First-principles data

Calculations on neutral antisite Mo on the Nb sublattice (Mo_{Nb}) in NbMoB4 (P6/mmm) (24-atom host supercell) with DFT (PBEsol) yield an average nearest-neighbor outward relaxation at the defect site of -0.006 Å and a maximum host-atom displacement Δr_max of 0.007 Å.

With DFT (PBEsol), we obtain for a neutral S-on-Te antisite (site 1 of 2) in Pb4SnS2Te3 (C2/m) (30-atom cell) an average nearest-neighbor outward relaxation at the defect site of -0.175 Å and a maximum host-atom displacement Δr_max of 0.189 Å.

With r2SCAN+D3(BJ), we obtain for neutral antisite Se on the S sublattice (Se_{S}) in ordered WS0.5Se1.5 (P-1) (24-atom host supercell) an average nearest-neighbor outward relaxation at the defect site of 0.026 Å and a maximum host-atom displacement Δr_max of 0.037 Å.

With DFT (PBEsol), we obtain for neutral antisite Ge on the Si sublattice (Ge_{Si}) (site 4 of 5) in ordered Sn0.0625Ge0.0625Si0.875 (P-42m) (32-atom host supercell) an average nearest-neighbor outward relaxation at the defect site of 0.037 Å and a maximum host-atom displacement Δr_max of 0.038 Å.

Calculations on a neutral Br monovacancy (V_{Br}) in CsKBrI (Pmm2) (+1% biaxial strain in the (100) plane of the ordered structure, 32-atom supercell) with DFT (PBEsol) yield an average nearest-neighbor outward relaxation at the defect site of 0.115 Å and a maximum host-atom displacement Δr_max of 0.613 Å.

With DFT (LDA), we obtain for neutral antisite Te on the Pd sublattice (Te_{Pd}) in PdPTe (Cm) (24-atom host supercell) an average nearest-neighbor outward relaxation at the defect site of 0.272 Å and a maximum host-atom displacement Δr_max of 0.779 Å.

Calculations on a neutral Mo monovacancy (V_{Mo}) in ordered W0.5Mo0.5 (Cmme) (biaxial ε∥ = -1.6% in (001) ({110} in cubic indices), 36 atoms/cell) with DFT (PBEsol) yield an average nearest-neighbor outward relaxation at the defect site of -0.015 Å and a maximum host-atom displacement Δr_max of 0.027 Å.

Calculations on a neutral O monovacancy (V_{O}) in argutite (germanium oxide) (24-atom host supercell) with DFT (PBEsol) yield an average nearest-neighbor outward relaxation at the defect site of -0.052 Å and a maximum host-atom displacement Δr_max of 0.110 Å.